Within transition-state theory with Eckart tunneling on ωB97M-V//ωB97X-D3(BJ), the gas-phase reaction MoO2(acac)2 + SiH3NHSiH3 → MoO(N(SiH3)2)(acac)2(OH) (second reactant: a molecular model of an imide bridge; surface modeled: silicon nitride; acac: acetylacetonate) (remark: not checked against measurements; part of the path wasn't followed, so the barrier may be higher) is found to have a common logarithm of the high-pressure limiting rate coefficient in cm³ molecule⁻¹ s⁻¹ at 100 °C of -33.6, a common logarithm of the high-pressure limiting rate coefficient in cm³ molecule⁻¹ s⁻¹ at 200 °C of -30.1, a common logarithm of the high-pressure limiting rate coefficient in cm³ molecule⁻¹ s⁻¹ at 300 °C of -27.8 and a common logarithm of the high-pressure limiting rate coefficient in cm³ molecule⁻¹ s⁻¹ at 400 °C of -26.0.
the gas-phase abstraction Al(CH3CH(CH3)O)(CH3)2 + H → Al(CH3C(CH3)O)(CH3)2 + H2 was studied in transition-state theory with Eckart tunneling on PBE0-D3(BJ)//ωB97X-D3(BJ), where its common logarithm of the high-pressure limiting rate coefficient in cm³ molecule⁻¹ s⁻¹ at 100 °C equals -12.4, its common logarithm of the high-pressure limiting rate coefficient in cm³ molecule⁻¹ s⁻¹ at 200 °C equals -12.1, its common logarithm of the high-pressure limiting rate coefficient in cm³ molecule⁻¹ s⁻¹ at 300 °C equals -12.0 and its common logarithm of the high-pressure limiting rate coefficient in cm³ molecule⁻¹ s⁻¹ at 400 °C equals -11.8.
the gas-phase reaction MoCl2F2 + HF → MoClF3 + HCl was studied in transition-state theory with Eckart tunneling on PBE0-D3(BJ)//ωB97X-D3(BJ) (remark: the same calculation in ωB97M-V missed its lab check on rates), where its common logarithm of the high-pressure limiting rate coefficient in cm³ molecule⁻¹ s⁻¹ at 100 °C equals -19.7, its common logarithm of the high-pressure limiting rate coefficient in cm³ molecule⁻¹ s⁻¹ at 200 °C equals -18.3, its common logarithm of the high-pressure limiting rate coefficient in cm³ molecule⁻¹ s⁻¹ at 300 °C equals -17.4 and its common logarithm of the high-pressure limiting rate coefficient in cm³ molecule⁻¹ s⁻¹ at 400 °C equals -16.7.
Within transition-state theory with Eckart tunneling on ωB97M-V//ωB97X-D3(BJ), the gas-phase reaction Ru(OH)Cl3 + H2O → Ru(OH)2Cl2 + HCl (remark: this method missed its lab check on rates) is found to have a common logarithm of the high-pressure limiting rate coefficient in cm³ molecule⁻¹ s⁻¹ at 100 °C of -14.4, a common logarithm of the high-pressure limiting rate coefficient in cm³ molecule⁻¹ s⁻¹ at 200 °C of -14.2, a common logarithm of the high-pressure limiting rate coefficient in cm³ molecule⁻¹ s⁻¹ at 300 °C of -14.1 and a common logarithm of the high-pressure limiting rate coefficient in cm³ molecule⁻¹ s⁻¹ at 400 °C of -14.0.
the gas-phase abstraction reaction of SiCl4 with GeH3 to give SiCl3 and GeH3Cl was studied in transition-state theory with Eckart tunneling on ωB97M-V//ωB97X-D3(BJ), where its common logarithm of the high-pressure limiting rate coefficient in cm³ molecule⁻¹ s⁻¹ at 100 °C equals -25.1, its common logarithm of the high-pressure limiting rate coefficient in cm³ molecule⁻¹ s⁻¹ at 200 °C equals -22.4, its common logarithm of the high-pressure limiting rate coefficient in cm³ molecule⁻¹ s⁻¹ at 300 °C equals -20.6 and its common logarithm of the high-pressure limiting rate coefficient in cm³ molecule⁻¹ s⁻¹ at 400 °C equals -19.4.
Within transition-state theory with Eckart tunneling on PBE0-D3(BJ)//ωB97X-D3(BJ), the gas-phase ligand-exchange reaction NbBr5 + SiH2I2 → NbBr4I + SiH2BrI (remark: not checked against measurements) is found to have a common logarithm of the high-pressure limiting rate coefficient in cm³ molecule⁻¹ s⁻¹ at 100 °C of -23.8, a common logarithm of the high-pressure limiting rate coefficient in cm³ molecule⁻¹ s⁻¹ at 200 °C of -22.1, a common logarithm of the high-pressure limiting rate coefficient in cm³ molecule⁻¹ s⁻¹ at 300 °C of -21.0 and a common logarithm of the high-pressure limiting rate coefficient in cm³ molecule⁻¹ s⁻¹ at 400 °C of -20.2.
the gas-phase protolysis Al(C2H5)3 + CH3CH2OH → Al(CH3CH2O)(C2H5)2 + C2H6 was studied in transition-state theory with Eckart tunneling on PW6B95-D3(BJ)//ωB97X-D3(BJ) (remark: the same calculation in ωB97M-V missed its lab check on rates; overstated, as the saddle lies below the reactants), where its common logarithm of the high-pressure limiting rate coefficient in cm³ molecule⁻¹ s⁻¹ at 100 °C equals -12.2, its common logarithm of the high-pressure limiting rate coefficient in cm³ molecule⁻¹ s⁻¹ at 200 °C equals -12.8, its common logarithm of the high-pressure limiting rate coefficient in cm³ molecule⁻¹ s⁻¹ at 300 °C equals -13.2 and its common logarithm of the high-pressure limiting rate coefficient in cm³ molecule⁻¹ s⁻¹ at 400 °C equals -13.5.
Within transition-state theory with Eckart tunneling on ωB97M-V//ωB97X-D3(BJ), the gas-phase oxidative addition RhCl(CO)2 + H2S → RhH(SH)Cl(CO)2 (remark: this method missed its lab check on rates; overstated, as the saddle lies below the reactants; may be far slower at low pressure) is found to have a common logarithm of the high-pressure limiting rate coefficient in cm³ molecule⁻¹ s⁻¹ at 100 °C of -10.7, a common logarithm of the high-pressure limiting rate coefficient in cm³ molecule⁻¹ s⁻¹ at 200 °C of -11.3, a common logarithm of the high-pressure limiting rate coefficient in cm³ molecule⁻¹ s⁻¹ at 300 °C of -11.7 and a common logarithm of the high-pressure limiting rate coefficient in cm³ molecule⁻¹ s⁻¹ at 400 °C of -12.0.
Within transition-state theory with Eckart tunneling on r²SCAN-D4//ωB97X-D3(BJ), the gas-phase reaction Ni(CH2CHCH2)2 + CH3CH2OH → Ni(CH2CHCH2)(CH3CH2O) + CH3CHCH2 (remark: the same calculation in ωB97M-V missed its lab check on rates) is found to have a common logarithm of the high-pressure limiting rate coefficient in cm³ molecule⁻¹ s⁻¹ at 100 °C of -19.1, a common logarithm of the high-pressure limiting rate coefficient in cm³ molecule⁻¹ s⁻¹ at 200 °C of -18.2, a common logarithm of the high-pressure limiting rate coefficient in cm³ molecule⁻¹ s⁻¹ at 300 °C of -17.6 and a common logarithm of the high-pressure limiting rate coefficient in cm³ molecule⁻¹ s⁻¹ at 400 °C of -17.1.
the gas-phase ligand exchange Ir(Me-amd)(CO)2 + AlCl3 → IrCl(CO)2 + Al(Me-amd)Cl2 (Me-amd: N,N'-dimethylacetamidinate) was studied in transition-state theory with Eckart tunneling on r²SCAN-D4//ωB97X-D3(BJ) (remark: not checked against measurements; in ωB97M-V at 300 °C it's limited by collisions, so only an upper bound; overstated, as the saddle lies below the reactants; the pair may be trapped as a complex), where its common logarithm of the high-pressure limiting rate coefficient in cm³ molecule⁻¹ s⁻¹ at 100 °C equals -9.7, its common logarithm of the high-pressure limiting rate coefficient in cm³ molecule⁻¹ s⁻¹ at 200 °C equals -9.6, its common logarithm of the high-pressure limiting rate coefficient in cm³ molecule⁻¹ s⁻¹ at 300 °C equals -9.6 and its common logarithm of the high-pressure limiting rate coefficient in cm³ molecule⁻¹ s⁻¹ at 400 °C equals -9.6.
Within transition-state theory with Eckart tunneling on PW6B95-D3(BJ)//ωB97X-D3(BJ), the vapor-phase reaction CpRu(CO)2Et + SiH(CH3)3 ⟶ CpRu(CO)2H + Si(CH2CH3)(CH3)3 (remark: not checked against measurements; part of the path wasn't followed, so the barrier may be higher) is found to have a common logarithm of the high-pressure limiting rate coefficient in cm³ molecule⁻¹ s⁻¹ at 100 °C of -42.3, a common logarithm of the high-pressure limiting rate coefficient in cm³ molecule⁻¹ s⁻¹ at 200 °C of -36.7, a common logarithm of the high-pressure limiting rate coefficient in cm³ molecule⁻¹ s⁻¹ at 300 °C of -33.0 and a common logarithm of the high-pressure limiting rate coefficient in cm³ molecule⁻¹ s⁻¹ at 400 °C of -30.4.
Within transition-state theory with Eckart tunneling on ωB97M-V//ωB97X-D3(BJ), the gas-phase reaction Zr(N(CH3)2)4 + CH3OH → Zr(N(CH3)2)3(CH3O) + HN(CH3)2 (remark: this method missed its lab check on rates; overstated, as the saddle lies below the reactants) is found to have a common logarithm of the high-pressure limiting rate coefficient in cm³ molecule⁻¹ s⁻¹ at 100 °C of -10.1, a common logarithm of the high-pressure limiting rate coefficient in cm³ molecule⁻¹ s⁻¹ at 200 °C of -11.0, a common logarithm of the high-pressure limiting rate coefficient in cm³ molecule⁻¹ s⁻¹ at 300 °C of -11.6 and a common logarithm of the high-pressure limiting rate coefficient in cm³ molecule⁻¹ s⁻¹ at 400 °C of -12.0.
Within transition-state theory with Eckart tunneling on PW6B95-D3(BJ)//ωB97X-D3(BJ), the gas-phase protolysis Pt(CH3)CpI2 + HI → PtCpI3 + CH4 (remark: the same calculation in ωB97M-V missed its lab check on rates) is found to have a common logarithm of the high-pressure limiting rate coefficient in cm³ molecule⁻¹ s⁻¹ at 100 °C of -32.2, a common logarithm of the high-pressure limiting rate coefficient in cm³ molecule⁻¹ s⁻¹ at 200 °C of -28.3, a common logarithm of the high-pressure limiting rate coefficient in cm³ molecule⁻¹ s⁻¹ at 300 °C of -25.7 and a common logarithm of the high-pressure limiting rate coefficient in cm³ molecule⁻¹ s⁻¹ at 400 °C of -23.9.
Within transition-state theory with Eckart tunneling on PBE0-D3(BJ)//ωB97X-D3(BJ), the gas-phase abstraction by CH3 from Rh(EtCp)(CO)2 giving Rh(cyclo[C(CH2CH2)CHCHCHCH])(CO)2 and CH4 (remark: not checked against measurements) is found to have a common logarithm of the high-pressure limiting rate coefficient in cm³ molecule⁻¹ s⁻¹ at 100 °C of -18.3, a common logarithm of the high-pressure limiting rate coefficient in cm³ molecule⁻¹ s⁻¹ at 200 °C of -17.5, a common logarithm of the high-pressure limiting rate coefficient in cm³ molecule⁻¹ s⁻¹ at 300 °C of -16.8 and a common logarithm of the high-pressure limiting rate coefficient in cm³ molecule⁻¹ s⁻¹ at 400 °C of -16.3.
the protonolysis reaction HfCl4 + CH3CH(CH3)OH → Hf(CH3CH(CH3)O)Cl3 + HCl in the gas phase was studied in transition-state theory with Eckart tunneling on PW6B95-D3(BJ)//ωB97X-D3(BJ) (remark: the same calculation in ωB97M-V missed its lab check on rates), where its common logarithm of the high-pressure limiting rate coefficient in cm³ molecule⁻¹ s⁻¹ at 100 °C equals -14.4, its common logarithm of the high-pressure limiting rate coefficient in cm³ molecule⁻¹ s⁻¹ at 200 °C equals -14.4, its common logarithm of the high-pressure limiting rate coefficient in cm³ molecule⁻¹ s⁻¹ at 300 °C equals -14.5 and its common logarithm of the high-pressure limiting rate coefficient in cm³ molecule⁻¹ s⁻¹ at 400 °C equals -14.5.
the gas-phase reaction Ti(NH2)3F + NH3 → Ti(NH2)4 + HF was studied in transition-state theory with Eckart tunneling on CCSD(T)//ωB97X-D3(BJ) (remark: the same calculation in ωB97M-V missed its lab check on rates; its basis overbinds saddles with such heavy atoms, so the barrier is probably too low), where its common logarithm of the high-pressure limiting rate coefficient in cm³ molecule⁻¹ s⁻¹ at 100 °C equals -24.4, its common logarithm of the high-pressure limiting rate coefficient in cm³ molecule⁻¹ s⁻¹ at 200 °C equals -21.6, its common logarithm of the high-pressure limiting rate coefficient in cm³ molecule⁻¹ s⁻¹ at 300 °C equals -20.1 and its common logarithm of the high-pressure limiting rate coefficient in cm³ molecule⁻¹ s⁻¹ at 400 °C equals -19.1.
the gas-phase abstraction VCl4 + H → VCl3 + HCl was studied in transition-state theory with Eckart tunneling on PW6B95-D3(BJ)//ωB97X-D3(BJ) (remark: not checked against measurements), where its common logarithm of the high-pressure limiting rate coefficient in cm³ molecule⁻¹ s⁻¹ at 100 °C equals -10.5, its common logarithm of the high-pressure limiting rate coefficient in cm³ molecule⁻¹ s⁻¹ at 200 °C equals -10.3, its common logarithm of the high-pressure limiting rate coefficient in cm³ molecule⁻¹ s⁻¹ at 300 °C equals -10.2 and its common logarithm of the high-pressure limiting rate coefficient in cm³ molecule⁻¹ s⁻¹ at 400 °C equals -10.0.
the gas-phase conversion of Ta(CH3O)5 to Ta(CH3O)4(SiH3) via silylation by SiH4 with release of CH3OH was studied in transition-state theory with Eckart tunneling on ωB97M-V//ωB97X-D3(BJ) (remark: not checked against measurements), where its common logarithm of the high-pressure limiting rate coefficient in cm³ molecule⁻¹ s⁻¹ at 100 °C equals -32.6, its common logarithm of the high-pressure limiting rate coefficient in cm³ molecule⁻¹ s⁻¹ at 200 °C equals -28.5, its common logarithm of the high-pressure limiting rate coefficient in cm³ molecule⁻¹ s⁻¹ at 300 °C equals -25.9 and its common logarithm of the high-pressure limiting rate coefficient in cm³ molecule⁻¹ s⁻¹ at 400 °C equals -24.0.
the gas-phase abstraction reaction of H atoms with Sn(CH3)4 to give Sn(CH2)(CH3)3 and H2 was studied in transition-state theory with Eckart tunneling on ωB97M-V//ωB97X-D3(BJ), where its common logarithm of the high-pressure limiting rate coefficient in cm³ molecule⁻¹ s⁻¹ at 100 °C equals -15.3, its common logarithm of the high-pressure limiting rate coefficient in cm³ molecule⁻¹ s⁻¹ at 200 °C equals -14.2, its common logarithm of the high-pressure limiting rate coefficient in cm³ molecule⁻¹ s⁻¹ at 300 °C equals -13.5 and its common logarithm of the high-pressure limiting rate coefficient in cm³ molecule⁻¹ s⁻¹ at 400 °C equals -12.9.
the bimolecular oxidative-addition reaction between Rh(CH2CHCH2)(CO)2(g) and CH3OH(g) producing RhH(CH2CHCH2)(CH3O)(CO)2(g) was studied in transition-state theory with Eckart tunneling on CCSD(T)//ωB97X-D3(BJ) (remark: the same calculation in ωB97M-V missed its lab check on rates; may be far slower at low pressure; its basis overbinds saddles with such heavy atoms, so the barrier is probably too low), where its common logarithm of the high-pressure limiting rate coefficient in cm³ molecule⁻¹ s⁻¹ at 100 °C equals -37.1, its common logarithm of the high-pressure limiting rate coefficient in cm³ molecule⁻¹ s⁻¹ at 200 °C equals -32.4, its common logarithm of the high-pressure limiting rate coefficient in cm³ molecule⁻¹ s⁻¹ at 300 °C equals -29.3 and its common logarithm of the high-pressure limiting rate coefficient in cm³ molecule⁻¹ s⁻¹ at 400 °C equals -27.0.
the gas-phase addition Mo((CH3)3CN)2(N(CH3)2)2 + HCl → Mo((CH3)3CNH)((CH3)3CN)(N(CH3)2)2Cl was studied in transition-state theory with Eckart tunneling on ωB97M-V//ωB97X-D3(BJ) (remark: not checked against measurements; overstated, as the saddle lies below the reactants; may be far slower at low pressure), where its common logarithm of the high-pressure limiting rate coefficient in cm³ molecule⁻¹ s⁻¹ at 100 °C equals -10.5, its common logarithm of the high-pressure limiting rate coefficient in cm³ molecule⁻¹ s⁻¹ at 200 °C equals -11.3, its common logarithm of the high-pressure limiting rate coefficient in cm³ molecule⁻¹ s⁻¹ at 300 °C equals -11.7 and its common logarithm of the high-pressure limiting rate coefficient in cm³ molecule⁻¹ s⁻¹ at 400 °C equals -12.0.
the gas-phase oxidative addition Co(CH2CHCH2)(CO)2 + CH3OH → CoH(CH2CHCH2)(CH3O)(CO)2 was studied in transition-state theory with Eckart tunneling on ωB97M-V//ωB97X-D3(BJ) (remark: this method missed its lab check on rates; may be far slower at low pressure), where its common logarithm of the high-pressure limiting rate coefficient in cm³ molecule⁻¹ s⁻¹ at 100 °C equals -33.3, its common logarithm of the high-pressure limiting rate coefficient in cm³ molecule⁻¹ s⁻¹ at 200 °C equals -29.4, its common logarithm of the high-pressure limiting rate coefficient in cm³ molecule⁻¹ s⁻¹ at 300 °C equals -26.8 and its common logarithm of the high-pressure limiting rate coefficient in cm³ molecule⁻¹ s⁻¹ at 400 °C equals -25.0.
Within transition-state theory with Eckart tunneling on PBE0-D3(BJ)//ωB97X-D3(BJ), the gas-phase abstraction Pt(MeCp)(CH3)3 + CF3 → Pt(cyclo[C(CH2)CHCHCHCH])(CH3)3 + CHF3 (remark: not checked against measurements) is found to have a common logarithm of the high-pressure limiting rate coefficient in cm³ molecule⁻¹ s⁻¹ at 100 °C of -16.1, a common logarithm of the high-pressure limiting rate coefficient in cm³ molecule⁻¹ s⁻¹ at 200 °C of -15.8, a common logarithm of the high-pressure limiting rate coefficient in cm³ molecule⁻¹ s⁻¹ at 300 °C of -15.6 and a common logarithm of the high-pressure limiting rate coefficient in cm³ molecule⁻¹ s⁻¹ at 400 °C of -15.4.
the gas-phase abstraction Ti(N(CH3)2)2Cl2 + CH3 → Ti(N(CH3)2)2Cl + CH3Cl was studied in transition-state theory with Eckart tunneling on PBE0-D3(BJ)//ωB97X-D3(BJ) (remark: not checked against measurements), where its common logarithm of the high-pressure limiting rate coefficient in cm³ molecule⁻¹ s⁻¹ at 100 °C equals -23.1, its common logarithm of the high-pressure limiting rate coefficient in cm³ molecule⁻¹ s⁻¹ at 200 °C equals -21.1, its common logarithm of the high-pressure limiting rate coefficient in cm³ molecule⁻¹ s⁻¹ at 300 °C equals -19.7 and its common logarithm of the high-pressure limiting rate coefficient in cm³ molecule⁻¹ s⁻¹ at 400 °C equals -18.8.
Within transition-state theory with Eckart tunneling on r²SCAN-D4//ωB97X-D3(BJ), the protonolysis reaction NbI5 + HN(CH3)2 → Nb(N(CH3)2)I4 + HI in the gas phase (remark: the same calculation in ωB97M-V missed its lab check on rates; one step's saddle wasn't found in DFT) is found to have a common logarithm of the high-pressure limiting rate coefficient in cm³ molecule⁻¹ s⁻¹ at 100 °C of -15.2, a common logarithm of the high-pressure limiting rate coefficient in cm³ molecule⁻¹ s⁻¹ at 200 °C of -15.1, a common logarithm of the high-pressure limiting rate coefficient in cm³ molecule⁻¹ s⁻¹ at 300 °C of -14.9 and a common logarithm of the high-pressure limiting rate coefficient in cm³ molecule⁻¹ s⁻¹ at 400 °C of -14.8.
Within transition-state theory with Eckart tunneling on r²SCAN-D4//ωB97X-D3(BJ), the gas-phase protolysis ZrCl4 + PH3 → Zr(PH2)Cl3 + HCl (remark: the same calculation in ωB97M-V missed its lab check on rates) is found to have a common logarithm of the high-pressure limiting rate coefficient in cm³ molecule⁻¹ s⁻¹ at 100 °C of -31.3, a common logarithm of the high-pressure limiting rate coefficient in cm³ molecule⁻¹ s⁻¹ at 200 °C of -27.3, a common logarithm of the high-pressure limiting rate coefficient in cm³ molecule⁻¹ s⁻¹ at 300 °C of -24.6 and a common logarithm of the high-pressure limiting rate coefficient in cm³ molecule⁻¹ s⁻¹ at 400 °C of -22.7.
the gas-phase conversion of CoCl2 to Co(SiCl3)Cl via silylation by SiHCl3 with release of HCl was studied in transition-state theory with Eckart tunneling on ωB97M-V//ωB97X-D3(BJ) (remark: not checked against measurements), where its common logarithm of the high-pressure limiting rate coefficient in cm³ molecule⁻¹ s⁻¹ at 100 °C equals -31.9, its common logarithm of the high-pressure limiting rate coefficient in cm³ molecule⁻¹ s⁻¹ at 200 °C equals -27.9, its common logarithm of the high-pressure limiting rate coefficient in cm³ molecule⁻¹ s⁻¹ at 300 °C equals -25.3 and its common logarithm of the high-pressure limiting rate coefficient in cm³ molecule⁻¹ s⁻¹ at 400 °C equals -23.4.
the gas-phase reaction of Rh(C2H4)2(acac) with SiH2Cl2 to give RhH(SiHCl2)(C2H4)2(acac) (acac: acetylacetonate) was studied in transition-state theory with Eckart tunneling on PBE0-D3(BJ)//ωB97X-D3(BJ) (remark: the same calculation in ωB97M-V missed its lab check on rates; may be far slower at low pressure), where its common logarithm of the high-pressure limiting rate coefficient in cm³ molecule⁻¹ s⁻¹ at 100 °C equals -16.4, its common logarithm of the high-pressure limiting rate coefficient in cm³ molecule⁻¹ s⁻¹ at 200 °C equals -16.2, its common logarithm of the high-pressure limiting rate coefficient in cm³ molecule⁻¹ s⁻¹ at 300 °C equals -16.1 and its common logarithm of the high-pressure limiting rate coefficient in cm³ molecule⁻¹ s⁻¹ at 400 °C equals -16.0.
Within transition-state theory with Eckart tunneling on PW6B95-D3(BJ)//ωB97X-D3(BJ), the gas-phase protolysis BBr2I + HI → BBrI2 + HBr (remark: the same calculation in ωB97M-V missed its lab check on rates) is found to have a common logarithm of the high-pressure limiting rate coefficient in cm³ molecule⁻¹ s⁻¹ at 100 °C of -25.2, a common logarithm of the high-pressure limiting rate coefficient in cm³ molecule⁻¹ s⁻¹ at 200 °C of -22.7, a common logarithm of the high-pressure limiting rate coefficient in cm³ molecule⁻¹ s⁻¹ at 300 °C of -21.0 and a common logarithm of the high-pressure limiting rate coefficient in cm³ molecule⁻¹ s⁻¹ at 400 °C of -19.8.
the gas-phase abstraction reaction of RuCl4 with CH3 to give RuCl3 and CH3Cl was studied in transition-state theory with Eckart tunneling on ωB97M-V//ωB97X-D3(BJ) (remark: not checked against measurements; a ground state's spin is unsure; needs a change of spin, so may be far slower; another path, which needs no crossing of spins, may set the rate; overstated, as the saddle lies below the reactants), where its log10 of the high-pressure-limit rate constant (cm³ molecule⁻¹ s⁻¹) at 100 °C on the quartet surface equals -9.2, its log10 of the high-pressure-limit rate constant (cm³ molecule⁻¹ s⁻¹) at 200 °C on the quartet surface equals -9.3, its log10 of the high-pressure-limit rate constant (cm³ molecule⁻¹ s⁻¹) at 300 °C on the quartet surface equals -9.5 and its log10 of the high-pressure-limit rate constant (cm³ molecule⁻¹ s⁻¹) at 400 °C on the quartet surface equals -9.7.
Within transition-state theory with Eckart tunneling on r²SCAN-D4//ωB97X-D3(BJ), the gas-phase ligand exchange TaCp(CO)4 + AlCl3 → TaCl(CO)4 + AlCpCl2 (remark: not checked against measurements) is found to have a common logarithm of the high-pressure limiting rate coefficient in cm³ molecule⁻¹ s⁻¹ at 100 °C of -27.1, a common logarithm of the high-pressure limiting rate coefficient in cm³ molecule⁻¹ s⁻¹ at 200 °C of -23.3, a common logarithm of the high-pressure limiting rate coefficient in cm³ molecule⁻¹ s⁻¹ at 300 °C of -21.5 and a common logarithm of the high-pressure limiting rate coefficient in cm³ molecule⁻¹ s⁻¹ at 400 °C of -20.6.
the gas-phase oxidative addition Pt(CH3)2(CO)2 + HI → PtH(CH3)2I(CO)2 was studied in transition-state theory with Eckart tunneling on PBE0-D3(BJ)//ωB97X-D3(BJ) (remark: the same calculation in ωB97M-V missed its lab check on rates; may be far slower at low pressure), where its common logarithm of the high-pressure limiting rate coefficient in cm³ molecule⁻¹ s⁻¹ at 100 °C equals -23.3, its common logarithm of the high-pressure limiting rate coefficient in cm³ molecule⁻¹ s⁻¹ at 200 °C equals -21.3, its common logarithm of the high-pressure limiting rate coefficient in cm³ molecule⁻¹ s⁻¹ at 300 °C equals -19.9 and its common logarithm of the high-pressure limiting rate coefficient in cm³ molecule⁻¹ s⁻¹ at 400 °C equals -18.9.